crystal & system & method & remark & result \\
\hline
bare CoSi2(111), ending in a Si-Co-Si trilayer & reaction MoCl5 → MoCl4* + Cl* at a full inhibitor layer of (dimethylamino)trimethylsilane (bound by SiMe3(NMe2) → SiC5H14N* + H*; 2.7 per nm²), 1.10 nm² cell, gas at 10 Pa & transition-state theory on r²SCAN+rVV10 & not checked against measurements; from a constrained structure, not a true saddle; includes a rearrangement of the surface; other bonds change too; the adsorbed precursor is ionized, so this holds only at about one per cell; the inhibitors move aside, over an unknown barrier; the top may be a constrained point on the way into the layer; with estimated vibrations & log10 of the frequency factor for reaction of the adsorbed molecule in s⁻¹ at 400 °C 11.6; log10(k/s⁻¹) from the adsorbed state at 400 °C 12.9; lg(rf / s⁻¹) per site, reverse reaction excluded, T = 400 °C 4.1 \\
bare Cu(111) surface & reaction [C4H3S]* + Ru(tmm)(CO)3 → [C4H3S]Ru(tmm)(CO)2* + CO (Ru(tmm)(CO)3 = tricarbonyl(trimethylenemethane)ruthenium) at a full inhibitor layer of thiophene (bound by thiophene → C4H3S* + ½ H2; 4.7 per nm²), in-plane cell area 1.48 nm², pressure of the gas 10 Pa & transition-state theory on r²SCAN+rVV10 & not checked against measurements; a higher saddle may lie on the way; from a constrained structure, not a true saddle; other bonds change too; the constraint may raise the top; with estimated vibrations & log10 of the net rate per site in s⁻¹ at 150 °C, ignoring competing reactions -21.8; log10 of the net rate per site in s⁻¹ at 250 °C, ignoring competing reactions -17.9; log10 of the net rate per site in s⁻¹ at 350 °C, ignoring competing reactions -15.1 \\